1. Pb2CdSTe2 (P-3m1, no. 164), (11-20) surface, slab thickness = 13.0 Å: vdW-DF-cx (remark: doubtful: the cells may differ in a second way, such as a distortion that only some of them made, so their differences needn't come from the stated change) calculated E_gap 0.90 eV
2. Au4In3Sn2Sb (P3m1), neutral Sn vacancy (4-fold site), 30-atom cell, from the pure elements: optB88-vdW (remark: doubtful: it includes the strain energy of another functional's geometry) energy of formation 0.68 eV
3. La2PtSe (R-3m, no. 166): PET-OMAD-S (machine-learned potential) volume per atom 27.5 Å³ per atom
4. TaMo3S7Te (P3m1), neutral Ta interstitial, 36-atom cell: HSE12s electronic DOS in a window of about ±0.4 eV centered on the Fermi energy 0.176 states/eV per atom
5. Au2InBSe4 (I-4, no. 82): DFT (PBEsol) electronic DOS in a window of about ±0.4 eV centered on the Fermi energy 0.176 states/eV per atom
6. Li4NbFe3O12 (P2, no. 3), neutral vacancy on the iron sublattice (VFe) (site 2 of 3), periodic cell with 40 atoms: r2SCAN+rVV10 (remark: not the ground state) total spin magnetic moment of the cell 20 Bohr magnetons, max. atomic spin moment m_s 2.262 Bohr magnetons
7. AsP, Sb substituting for As in a sheet, 1 in 16: r2SCAN+SOC (remark: doubtful: it includes the strain energy of another functional's geometry) substitutional energy 0.23 eV
8. Ti4Ir4SiGe3 (Pm): DFT (PBEsol) formation enthalpy -0.83 eV/atom
9. Fe5Pt5Pd2 (C2/m), (100) surface, 6.0 Å film: MS1 E_vac − E_F 4.56 eV
10. FeNi6Ga (P4/mmm, no. 123): SOGGA11 electronic DOS in a window of about ±0.4 eV centered on the Fermi energy 0.936 states/eV per atom, spin polarization P close to the Fermi level -26.07 %, max. atomic spin moment m_s 2.653 Bohr magnetons
11. PtAg3 (Pm-3m), Lu substituting for Pt, 1 in 8: r2SCAN meta-GGA electronic DOS in a window of about ±0.4 eV centered on the Fermi energy 0.303 states/eV per atom
12. ZnIn2VO6 (P1, no. 1), neutral vacancy on the indium sublattice (v_In) (site 1 of 2), periodic cell with 30 atoms: DFT-LDA total spin magnetic moment of the cell 0.000 Bohr magnetons, max. atomic spin moment m_s 0.000 Bohr magnetons
13. Ge3Si3N8 (P-6), Pb substituting for Ge, 1 in 6: DFT (PBEsol) calculated largest gap near E_F 2.215 eV, calculated energy separation between the highest filled and lowest empty states 2.215 eV
14. Zr2S (P-3m1, no. 164), (11-20) surface, slab thickness = 3.5 Å: HSE06 hybrid DFT (remark: doubtful: it includes the strain energy of another functional's geometry) surface formation energy 1.73 J/m^2
15. CdHg2Zn2S5 (Cm): HSE06 hybrid DFT energy of mixing ΔE_mix (reference states: Hg3Zn2S5 and Cd3Zn2S5, both in space group Cm) 0.633 meV/atom
16. InGa6AlP8 (P1), neutral Al-on-Ga antisite (site 5 of 6), 32-atom cell: HSE06 hybrid DFT calculated largest gap near E_F 1.315 eV, calculated energy separation between the highest filled and lowest empty states 1.315 eV
17. Fe5Co5PtNi (Imm2), neutral Co vacancy (site 2 of 5), 24-atom cell: r2SCAN meta-GGA largest atomic shift in the host crystal 0.117 Å
18. Mg3Y3CuGe2 (P-62m, no. 189), neutral copper on the yttrium site (CuY), periodic cell with 27 atoms: DFT-LDA electronic DOS in a window of about ±0.4 eV centered on the Fermi energy 0.356 states/eV per atom
19. Ag3AuSn4Sb4 (Pc, no. 7): DFT (PBEsol) volume per atom 24.4 Å³ per atom
20. Li4SrBi2 (C2/m, no. 12): EV93 absorption edge at α = 10 μm⁻¹ 1.720 eV, reflectance (589 nm) 48.85 %, real part of the complex refractive index at 589 nm 4.696, extinction coefficient at 589 nm 2.070, real part of the complex refractive index at 193 nm 0.717, extinction coefficient at 193 nm 1.756
21. Ba2H3I (P-3m1, no. 164), (11-20) surface, slab thickness = 6.7 Å: DFT-LDA conduction band minimum below the vacuum level 1.26 eV
22. SnGePt2O8 (Immm, no. 71): WC volume per atom 10.8 Å³ per atom
23. Rh6CoCuGa8 (I4/mmm, no. 139): DFT (PBEsol) electronic DOS in a window of about ±0.4 eV centered on the Fermi energy 0.438 states/eV per atom, spin polarization P close to the Fermi level -0.79 %, max. atomic spin moment m_s 0.377 Bohr magnetons, energy of mixing ΔE_mix (reference states: Rh3CoGa4 and Rh3CuGa4, both in space group P4/mmm) 10.76 meV/atom
24. VCuAl (P4/nmm, no. 129), tantalum atom occupying a vanadium lattice site (Ta_V), 1-in-8 replacement: r2SCAN meta-GGA electronic DOS in a window of about ±0.4 eV centered on the Fermi energy 0.533 states/eV per atom